Simulation summary

r2SCAN-D4//ωB97X-D3(BJ) predicts that the gas-phase dissociative electron attachment e⁻ + BMe2(dmae) → BMe2 + dmae⁻ (dmae: 2-dimethylaminoethoxo) (remark: not checked against measurements) has a reaction threshold energy from thermochemistry at 0 K of 3.84 eV. B2GP-PLYP-D3(BJ)//ωB97X-D3(BJ) gives the gas-phase dissociative ionization e⁻ + Hf(vinyl)(NMe2)3 → Hf(NMe2)3 + C2H3⁺ + 2 e⁻ (remark: not checked against measurements) a reaction threshold energy from thermochemistry at 0 K of 12.52 eV. ωB97M-V//ωB97X-D3(BJ) predicts that the gas-phase dissociative ionization e⁻ + GeH(NMe2)2 → GeH(NMe2) + NMe2⁺ (rearranged) + 2 e⁻ (remark: not checked against measurements) has a reaction threshold energy from thermochemistry at 0 K of 6.96 eV. B2GP-PLYP-D3(BJ)//ωB97X-D3(BJ) gives gas-phase electron-impact dissociative ionization of WCl5·py to WCl4·py⁺ + a neutral Cl atom, with 2 electrons outgoing (py: pyridine) (remark: not checked against measurements) a reaction threshold energy from thermochemistry at 0 K of 10.03 eV. r2SCAN-D4//ωB97X-D3(BJ) gives the gas-phase ion-pair formation e⁻ + Se(tBu)2 → Se(tBu)⁻ + tBu⁺ + e⁻ (remark: not checked against measurements) a reaction threshold energy from thermochemistry at 0 K of 7.02 eV. ωB97M-V//ωB97X-D3(BJ) predicts that the gas-phase ion-pair formation e⁻ + S(NMe2)2 → S(NMe2)⁻ + NMe2⁺ (rearranged) + e⁻ (remark: not checked against measurements) has a reaction threshold energy from thermochemistry at 0 K of 6.66 eV. B2GP-PLYP-D3(BJ)//ωB97X-D3(BJ) gives the gas-phase dissociative electron attachment e⁻ + CoCp(CO)(OH2) → Co(CO)(OH2)⁻ + Cp (remark: not checked against measurements; a ground state's spin is unsure; spin-contaminated) a reaction threshold energy from thermochemistry at 0 K of 2.26 eV. CCSD(T)//ωB97X-D3(BJ) predicts that the gas-phase ion-pair formation e⁻ + CoCp(PH3) → Co(PH3)⁺ + Cp⁻ + e⁻ (remark: not checked against measurements; some of this molecule's thresholds have a large triples correction) has a reaction threshold energy from thermochemistry at 0 K of 8.44 eV.